DFT results

DFT-PBE predicts that Pr$_{2}$Cr$_{21}$C$_{6}$ (space group No. 225) (remark: 4f levels left out) has a computed lowest unoccupied minus highest occupied band energy on the Brillouin-zone sampling grid (can exceed the band gap, 0 if smaller than 0.1 eV) of 0.00 eV. PBE+U gives GdPd$_{4}$As$_{6}$ (space group No. 15) a computed lowest unoccupied minus highest occupied band energy on the Brillouin-zone sampling grid (can exceed the band gap, 0 if smaller than 0.1 eV) of 0.00 eV. DFT-r2SCAN predicts that RbFe$_{2}$TaO$_{6}$ (space group No. 44) has a computed lowest unoccupied minus highest occupied band energy on the Brillouin-zone sampling grid (can exceed the band gap, 0 if smaller than 0.1 eV) of 2.14 eV. DFT-PBE predicts that CoPd$_{2}$As (space group No. 62) has a computed lowest unoccupied minus highest occupied band energy on the Brillouin-zone sampling grid (can exceed the band gap, 0 if smaller than 0.1 eV) of 0.00 eV.